Simulation summary

HSE06 on r²SCAN geometries gives an O atom (neighbours In at 2.19 Å (which has 6 O), In at 2.20 Å (5 O), In at 2.25 Å (6 O), In at 2.30 Å (6 O); 2.02 Å from the defect) at an O vacancy (charge +2; the missing O was bonded to 2 In and 2 Ga; nearest metals Ga at 2.3 Å, Ga at 2.3 Å, In at 2.4 Å, In at 2.4 Å and In at 3.6 Å) in non-crystalline In-Ga oxide of metal composition In:Ga = 2:1 (remark: such values missed their lab check; a learned potential made the glass) a ¹⁷O quadrupole coupling constant (C_Q) of 3.34 MHz and a quadrupolar asymmetry parameter ηQ of 0.88. r²SCAN ΔSCF on HSE06 geometries gives a Ga atom (bonded to 3 N at 1.95 to 1.97 Å and 1 O at 1.96 Å; 5.3 Å from the defect's centre; 0.8 Å into the GaN from the interface at the Ga face (0001) of GaN) at a Ga vacancy (charge 0; spin moment 3 μB; 6.1 Å into the GaN from the interface at the Ga face (0001) of GaN) in a stack of Al2O3 on GaN(0001) (remark: atoms' shifts narrowly missed their lab check; one small model of the interface; the glass has partly ordered; the mean of any spin-split line) a Ga 2p XPS chemical shift relative to the average binding energy inside defect-free GaN of 0.36 eV. one-shot HSE06 on r²SCAN+rVV10 orbitals and geometries predicts that a free-standing (001) slab of polar orthorhombic (Pca21) Hf0.5Zr0.5O2 with 6 cation layers (polar axis c, Hf and Zr in alternating planes, 1×2 cell, with 2 OH⁻ on the positive face and 2 H⁺ on the negative face, doped with 1 Zn for Hf and 1 O vacancy per 53 Å² cell, dopants in the outermost cation layer at the negative face) (remark: the same calculation in r2SCAN+rVV10 missed its lab check; includes a lasting rearrangement of the host; the doped film is only metastable with the dopants in the middle; includes a rearrangement of a face with the dopants in the middle) has a segregation energy from the film center, negative if favorable of -1.165 eV per Zn. r²SCAN+rVV10 gives a near-interface Ge dangling bond with three Ge back-bonds at HfO2/Ge(001) (0.7 Å into the Ge from interface 2, the lower (001) face of Ge against HfO2, total charge 0, reaction: Ge-H + H′2 → Ge-H′ + HH′) (remark: one path at one site in one model; an end point may not be fully relaxed; more than one step, with one saddle converged; not checked against measurements) an ETS − EFS of 1.18 eV. detailed balance with unit sticking on optB88-vdW//rev-vdW-DF2 predicts that C2H6 on the (101) face of Al/Cu-terminated θ-CuAl2 (remark: the same calculation in rev-vdW-DF2 missed its lab check on binding energies) has a log10 of the desorption rate constant in s⁻¹ at 200 °C of 11.4, a log10 of the desorption rate constant in s⁻¹ at 300 °C of 11.7 and a log10 of the desorption rate constant in s⁻¹ at 400 °C of 11.8. DFT-HSE06 gives nitrogen on the oxygen site with added hydrogen near the interface of a-Al2O3 on a-InGaZnO4 (depth in a-InGaZnO4 = 2.7 Å, relative to interface 2) (remark: one site in one model; the passivant doesn't stay bonded at the defect) a net magnetic moment (spin only) in charge state +6 of 0.00 Bohr magnetons. r²SCAN on HSE06 geometries predicts that Sr on Hf's site next to a vacancy of O in HfO2 [Pca21] (charge +1, spin 1/2, on the O site with 3 Hf at a mean 2.10 Å, about C1 symmetry, nucleus: Hf with 8 O at 2.05 to 2.81 Å, 2.81 Å from the atom with the most spin) (remark: this charge is never the stable one; the electron may be partly the host's own; the isotropic part lacks core polarization) has an isotropic hyperfine coupling constant of ¹⁷⁷Hf of -8.34 MHz and a ¹⁷⁷Hf anisotropic hyperfine parameter b (A∥ = a + 2b) of -0.36 MHz. r²SCAN ΔSCF on r²SCAN+rVV10 geometries predicts that a C atom (in a molecule with no bond to the surface; bonded to 3 H and Si; one of 3 alike) of intact adsorbed SiMe3(OMe) on hydroxylated α-Al2O3(0001) (15.3 bridging OH/nm²) (θ = 0.73 nm⁻²) (remark: not checked against measurements) has a shift of the C 1s binding energy relative to C bonded to 3 H and Si in gaseous SiMe3(OMe) of -0.80 eV, an initial-state part of the C 1s shift (relative to C bonded to 3 H and Si in gaseous SiMe3(OMe)) of 0.04 eV and a final-state (screening) part of the C 1s shift (relative to C bonded to 3 H and Si in gaseous SiMe3(OMe)) of -0.84 eV. transition-state theory on r²SCAN+rVV10 gives an individual Ag adatom at the Ir(111) B-step with triangular microfacets (remark: this method missed its lab check on barriers; the program warned about an electronic state) a rate constant k(25 °C) per path for descent of the step by hopping of 930000 s⁻¹, a rate constant k(100 °C) per path for descent of the step by hopping of 1.6e+07 s⁻¹, a rate constant k(250 °C) per path for descent of the step by hopping of 4.2e+08 s⁻¹ and a rate constant k(400 °C) per path for descent of the step by hopping of 2.6e+09 s⁻¹. harmonic transition-state theory on RPBE//rev-vdW-DF2 predicts that SiH2Cl2* dissociation to SiHCl2* + H* on the (112) face of Si-terminated tetragonal WSi2 carrying 9.6 CO per nm² (periodic surface cell of 1.24 square nanometres) (remark: the surface itself rearranges; the layer rearranges into a lower form than its reference; the layer has a lower arrangement that the search missed; counts from the reactant's rearranged layer; the top may be too high, as its layer is in a higher form than the reactant's; the search may have missed a lower arrangement of the layer; may include a further rebuilding of the surface; the layer is metastable; only an estimate, as no saddle converged; the reactant is unbound in this method, so this means little) has a log10 of the forward rate constant in s⁻¹ at 200 °C of -13.9, a log10 of the forward rate constant in s⁻¹ at 300 °C of -9.5 and a log10 of the forward rate constant in s⁻¹ at 400 °C of -6.4. HISS predicts that an O vacancy with added NH near the interface of SiO2 on Si0.5Ge0.5(001) strained to Si (Si0.5Ge0.5 side of interface 1, d = 0.3 Å) (remark: one site in one model; not checked against measurements) has a NH binding energy (positive = bound) vs. the free radical, charge state 0 before and after of 6.29 eV, a binding energy relative to the gas-phase NH radical (positive when bound), Fermi energy at the VBM of Si0.5Ge0.5 of 6.29 eV, a ΔEb (positive if bound) vs. free •NH, EF = (E_VBM + E_CBM)/2 of Si0.5Ge0.5 of 6.29 eV and a binding energy of NH (positive for bound) referenced to the free NH radical, EF at the conduction-band minimum of Si0.5Ge0.5 of 6.29 eV. DFT-PBEsol gives the band of the torsion of OH bonded to Hf (one mode per cell) at the reacting site after the step O-HfI3* + H2O → O-HfI2(OH)* + HI (earlier: HfI4 binds at O-H and loses I as HI) on α-cristobalite SiO2(101) with 4.9 single silanols per nm² (1.6 nm² cell) (remark: not checked against measurements; the product may have lower forms; less sure, as it couples to atoms that were held) a surface-normal component of the infrared intensity per cell of 9.3 km/mol. HSE06 ΔSCF on r²SCAN+rVV10 geometries predicts that a Cl atom (in ClF; bonded to F, and to La of the surface) of reacted ClF3 (split into ClF (on La) and 2 × F (on La)) on adsorbate-free hexagonal La2O3(0001) (θ = 0.83 nm⁻²) (remark: its lab check passed, but had no case like this; other products may be lower; a little less sure, as it converged slowly) has a Cl 2p3/2 core ionization energy (relative to the vacuum level of the surface with no adsorbate, calibrated using one experimental peak) of 205.96 eV. ωB97M-V//r²SCAN+rVV10 gives the ligand transfer O* + NbF5 → O-NbF4* + F*, which hands F to a top In atom (originally bonded to 5 O) on clean (111) surface of bixbyite In2O3 (in-plane supercell area: 1.78 nm2) (remark: not checked against measurements; a halogen has also taken the site of a surface O; includes a rearrangement of the surface) an energy change from the separated reactants to the product of -2.22 eV. LAK on r²SCAN geometries gives AlP (F-43m) with Te on 3.12% of the P sites (7.6×10²⁰ cm⁻³) (periodic array of neutral dopants, at the undoped r2SCAN lattice, no spin-orbit coupling) (remark: the same calculation in HSE06 missed its lab check) an optical effective mass of the conduction electrons of 0.441 m₀ and a Drude plasma frequency of 1.54 eV. r²SCAN+rVV10 gives the etch step (*Si)2(*SiBr)SiBr + F(g) → (*Si)2SiBrF + *SiBr• (F• breaking the Si-Si dimer bond) on (2×1)-reconstructed Si(100) carrying one Br on every dimer atom (in-plane supercell area: 1.18 nm2) (remark: its electronic state is in doubt; other bonds change too; the etchant has already bound at the start; the path was followed in a higher electronic state; the saddle may be that of another motion) a zero-point vibrational energy correction to the reaction barrier from the path's starting geometry of -0.04 eV. LDA on r²SCAN+rVV10 geometries gives a shorted capacitor of wurtzite Ga0.67Sc0.33N (0001) between Al-ended RuAl(001) electrodes (8 cation planes thick, ordered alloy with zigzag chains of the rarer cation, CsCl-type RuAl strained to fit the film, abrupt single-domain model) (remark: the same calculation in HSE06 missed its lab check) an electron SBH at the interface on the tail side of the polarization vector of 1.00 eV, an electron injection barrier at the electrode to which the polarization points of 0.84 eV, a Schottky barrier for holes ΦBp (P away from the contact) of 2.09 eV and a Φp (P pointing toward the interface) of 2.25 eV. PBE0-D3(BJ)/SMD//B3LYP-D4 predicts that the aqueous cleavage of the Si-O bond of Si(CH3)3-OH (a cluster model of a low-k organosilicate) by OH⁻ (3 further explicit waters, etchant at 1 mol/L, associative path) (remark: this method missed its lab check; the change with temperature is unreliable) has a base-10 logarithm of the per-bond Eyring rate in s⁻¹ at 80 °C and an etchant concentration of 1 mol L⁻¹ of -0.9. LAK on r²SCAN geometries predicts that a Ga atom (neighbours O at 1.85, 1.88 and 1.90 Å; H at 2.07 Å; nearest metal Ga at 2.92 Å; 1.83 Å from the defect) with the most spin in its sphere at an O vacancy holding one H (charge 0; as H on metal; the missing O was bonded to 2 Ga and 1 Zn; nearest metals Ga at 1.8 Å, Ga at 1.9 Å, Zn at 2.1 Å, Zn at 3.5 Å and In at 3.7 Å) in amorphous indium gallium zinc oxide with an atomic ratio of In:Ga:Zn = 1:4:1 (remark: not checked against measurements; a learned potential made the glass; it may ionize in a larger cell; the isotropic part lacks core polarization; this form is never the stable one in HSE06) has a ⁶⁹Ga isotropic hyperfine coupling constant of 2910 MHz, a smallest-magnitude principal value of the ⁶⁹Ga hyperfine tensor of 2841 MHz, a gallium-69 principal hyperfine parameter A of intermediate magnitude of 2845 MHz and a principal value of A(⁶⁹Ga) with the largest magnitude of 3046 MHz. G0W0 from r²SCAN + r²SCAN relaxation energies predicts that the Ir_{Al} defect in Al8SbAs7 [F-43m, No. 216] (ordered alloy, 16e site, first shell of 3 As and 1 Sb atoms, mean neighbour distance 2.49 Å) (remark: spin-orbit coupling matters here, and is left out; less sure for a partly filled d or f shell; not converged with the cell's size; not checked against measurements) has a (+1/0) thermodynamic transition level above the valence band edge of 0.82 eV and a (0/−1) thermodynamic transition level above the valence band edge of 1.51 eV. PBEsol on HSE06 geometries predicts that the Ni_{Si} defect in zincblende SiGe (an ordered alloy, charge +1, spin 1/2, about C3v symmetry, nucleus: Ni with 4 Ge at 2.31 to 2.35 Å, part of the defect and with the most spin) (remark: transition-metal guests' couplings missed their lab check; sensitive to the k-mesh; much of the isotropic part may be the PAW potential's error; rough, as it's sensitive to the k-mesh; the orbital term is left out, and may be large) has an A_iso(⁶¹Ni) of 6.13 MHz. r²SCAN+rVV10 gives nitrogen substituted on the oxygen site at the 180° domain wall on (010) in ferroelectric Pca2_1 ZrO2 (no sign change of the tetragonal X2⁻ mode, polar layers in register, net charge -1, defect at fractional position (0.25, 0.75, 0.25) of the nonpolar parent, O site with CN = 3, wall area 54 Å² per defect) a min. N bond length (most stable DW site) of 2.06 angstrom, a Bader charge of N at its most stable site at the domain wall of -1.71 e, a distance from N to its nearest bonded neighbor in the preferred domain of 2.00 angstrom and a Bader atomic charge of N in the domain where it is most stable of -1.65 e. binary-encounter-Bethe (BEB) theory on G0W0 levels//ωB97X-D3(BJ) predicts that gaseous n-C3F7OCF=CF2 (name: perfluoro(propyl vinyl ether)) (remark: not checked against measurements) has a peak position of the electron-impact ionization cross section of 116 eV. HSE06 (partly with r²SCAN force constants) + T-matrix gives the F_{As} defect in zincblende GaAs [F-43m, No. 216] (charge state +2, F relaxed off-center) (remark: not checked against measurements; the defect's scattering is probably a little low; a charged defect's resonance can depend on the cell's size) a lowest resonant phonon-scattering frequency, sharp or broad, from the scattering phase shifts of 3.5 THz.